Simulation summary

Calculations on monoclinic titanium gallium silicide (Ti2GaSi2) (C2/m, No. 12) with PBEsol+DMFT yield a largest lasting moment of a d shell in the paramagnet of 0.098 μB, a largest instantaneous moment of a d shell of 1.646 μB and a mass enhancement of the quasiparticles of 1.153.

Calculations on a (010) film of Y3FeAg (about 8 Å thick (on the ordered crystal's own axes)) with PBEsol+DMFT yield a largest lasting moment of a d shell in the paramagnet of 0.297 μB, a largest instantaneous moment of a d shell of 1.791 μB and a mass enhancement of the quasiparticles of 1.108.

Calculations on a cobalt substitutional on zinc in wurtzite-derived ZnSiN2 (1 in 8) with PBEsol+DMFT yield a largest lasting moment of a d shell in the paramagnet of 2.805 μB and a largest instantaneous moment of a d shell of 2.843 μB.

Calculations on a neutral missing oxygen atom (site 5 of 5) in triclinic H4MnPO5F (P-1, No. 2) (24-atom cell) with PBEsol+DMFT yield a largest lasting moment of a d shell in the paramagnet of 4.872 μB and a largest instantaneous moment of a d shell of 4.885 μB.

With PBEsol+DMFT, we obtain for monoclinic ordered Zr0.75Ti0.25N (C2/m, No. 12) a largest lasting moment of a d shell in the paramagnet of 0.144 μB and a largest instantaneous moment of a d shell of 1.428 μB.

With PBEsol+DMFT, we obtain for Ni substituting for Cr in Mg2InCr3S8 (R-3m) (1 in 6) (remark: not the ground state) a largest lasting moment of a d shell in the paramagnet of 3.145 μB and a largest instantaneous moment of a d shell of 3.344 μB.

With PBEsol+DMFT, we obtain for cubic iron silicide (Fe3Si) (Fm-3m, No. 225) a largest lasting moment of a d shell in the paramagnet of 2.359 μB and a largest instantaneous moment of a d shell of 2.619 μB.

With PBEsol+DMFT, we obtain for a gold substitutional on copper (site 4 of 4) in rhombohedral Co-Cu compound CoCu (R3m, No. 160) (25% Au) a largest lasting moment of a d shell in the paramagnet of 1.076 μB and a largest instantaneous moment of a d shell of 1.681 μB.

Calculations on tetragonal zirconium palladium germanide (Zr2PdGe2) (P4/mbm, No. 127) with PBEsol+DMFT yield a largest lasting moment of a d shell in the paramagnet of 0.015 μB, a largest instantaneous moment of a d shell of 0.787 μB and a mass enhancement of the quasiparticles of 1.007.

Calculations on V substituting for W (12-fold site) in W (Pm-3n) (1 in 32) with PBEsol+DMFT yield a largest lasting moment of a d shell in the paramagnet of 0.088 μB and a largest instantaneous moment of a d shell of 1.805 μB.

With PBEsol+DMFT, we obtain for rhombohedral potassium chromium sulfide (KCrS2) (R3m, No. 160) a largest lasting moment of a d shell in the paramagnet of 3.171 μB and a largest instantaneous moment of a d shell of 3.369 μB.

Calculations on orthorhombic Ti6CO2(001) (Pnnm, No. 58) (8.9 Å film) with PBEsol+DMFT yield a largest lasting moment of a d shell in the paramagnet of 0.232 μB, a largest instantaneous moment of a d shell of 1.597 μB and a mass enhancement of the quasiparticles of 1.247.

Calculations on a neutral missing oxygen atom (3-fold site) in trigonal FeBaS2O8 (P-3, No. 147) (36-atom cell) with PBEsol+DMFT yield a largest lasting moment of a d shell in the paramagnet of 3.865 μB and a largest instantaneous moment of a d shell of 3.883 μB.

Calculations on Mg substituting for Ag in NaAg3TiTe4 (P-43m) (1 in 12) with PBEsol+DMFT yield a largest lasting moment of a d shell in the paramagnet of 0.644 μB and a largest instantaneous moment of a d shell of 1.614 μB.

Calculations on Fe substituting for V in Ta2NbVN4 (P-6m2) (1 in 4) with PBEsol+DMFT yield a largest lasting moment of a d shell in the paramagnet of 3.824 μB and a largest instantaneous moment of a d shell of 3.962 μB.

Calculations on a neutral missing sulfur atom (site 3 of 4) in triclinic zirconium titanium vanadium sulfide (ZrTi2VS8) (P-1, No. 2) (36-atom cell) with PBEsol+DMFT yield a largest lasting moment of a d shell in the paramagnet of 1.868 μB and a largest instantaneous moment of a d shell of 2.344 μB.

With PBEsol+DMFT, we obtain for a neutral missing sulfur atom (4-fold site) in monoclinic cobalt vanadium sulfide (CoVS3) (P2_1/m, No. 11) (30-atom cell) a largest lasting moment of a d shell in the paramagnet of 0.657 μB and a largest instantaneous moment of a d shell of 1.932 μB.

With PBEsol+DMFT, we obtain for monoclinic molybdenum arsenide (MoAs2) (P2_1, No. 4) a largest lasting moment of a d shell in the paramagnet of 0.056 μB, a largest instantaneous moment of a d shell of 1.733 μB and a mass enhancement of the quasiparticles of 1.110.

Calculations on Cd substituting for Co in Co (Fm-3m) (1 in 27) with PBEsol+DMFT yield a largest lasting moment of a d shell in the paramagnet of 0.877 μB and a largest instantaneous moment of a d shell of 1.660 μB.

With PBEsol+DMFT, we obtain for monoclinic BiSn2In4Co4Sb (Pm, No. 6) a largest lasting moment of a d shell in the paramagnet of 0.238 μB, a largest instantaneous moment of a d shell of 1.364 μB and a mass enhancement of the quasiparticles of 1.357.

With PBEsol+DMFT, we obtain for tetragonal Co-Ni compound CoNi4(110) (I4/m, No. 87) (7.8 Å film) a largest lasting moment of a d shell in the paramagnet of 1.325 μB, a largest instantaneous moment of a d shell of 1.764 μB and a mass enhancement of the quasiparticles of 3.044.

With PBEsol+DMFT, we obtain for cubic Hf-Mn-Rh compound Hf2MnRh(110) (Fm-3m, No. 225) (6.7 Å film) a largest lasting moment of a d shell in the paramagnet of 2.344 μB and a largest instantaneous moment of a d shell of 2.833 μB.

Calculations on hexagonal ruthenium germanide (Ru3Ge) (P6_3/mmc, No. 194) with PBEsol+DMFT yield a largest lasting moment of a d shell in the paramagnet of 0.262 μB, a largest instantaneous moment of a d shell of 1.571 μB and a mass enhancement of the quasiparticles of 1.328.

Calculations on the (101) face of tetragonal cobalt thallium selenide (Co2TlSe2) (I4/mmm, No. 139) (10.9 Å film) with PBEsol+DMFT yield a largest lasting moment of a d shell in the paramagnet of 0.512 μB, a largest instantaneous moment of a d shell of 1.527 μB and a mass enhancement of the quasiparticles of 1.605.

With PBEsol+DMFT, we obtain for Rb2PdPtO4 (Amm2) a largest lasting moment of a d shell in the paramagnet of 0.066 μB, a largest instantaneous moment of a d shell of 0.905 μB and a mass enhancement of the quasiparticles of 1.007.

Calculations on cubic Mg-Ir-Co-Al compound MgIrCoAl(110) (F-43m, No. 216) (4.2 Å film) with PBEsol+DMFT yield a largest lasting moment of a d shell in the paramagnet of 1.188 μB, a largest instantaneous moment of a d shell of 1.643 μB and a mass enhancement of the quasiparticles of 3.207.

Calculations on tetragonal Cr2LaGe2C (P4/mmm, No. 123) with PBEsol+DMFT yield a largest lasting moment of a d shell in the paramagnet of 0.712 μB, a largest instantaneous moment of a d shell of 2.036 μB and a mass enhancement of the quasiparticles of 1.738.

With PBEsol+DMFT, we obtain for the (10-11) face of hexagonal yttrium manganese germanide (YMn6Ge6) (P6/mmm, No. 191) (3.9 Å film) a largest lasting moment of a d shell in the paramagnet of 3.717 μB and a largest instantaneous moment of a d shell of 3.836 μB.

With PBEsol+DMFT, we obtain for a phosphorus substitutional on sulfur in orthorhombic rubidium cobalt sulfide (Rb2CoS2) (Ibam, No. 72) (12.5% P) (remark: not the ground state) a largest lasting moment of a d shell in the paramagnet of 2.028 μB and a largest instantaneous moment of a d shell of 2.157 μB.

Calculations on tetragonal Mg-Ni-Au compound MgNiAu6 (P4/mmm, No. 123) with PBEsol+DMFT yield a largest lasting moment of a d shell in the paramagnet of 0.531 μB and a largest instantaneous moment of a d shell of 0.994 μB.

Calculations on Mn substituting for Ta in Ta2GaC MAX phase (P63/mmc) (1 in 16) with PBEsol+DMFT yield a largest lasting moment of a d shell in the paramagnet of 2.616 μB and a largest instantaneous moment of a d shell of 3.076 μB.

Calculations on a cadmium substitutional on nickel in tetragonal strontium lanthanum nickel oxide (SrLaNiO4) (I4mm, No. 107) (1 in 5) with PBEsol+DMFT yield a largest lasting moment of a d shell in the paramagnet of 0.481 μB and a largest instantaneous moment of a d shell of 1.302 μB.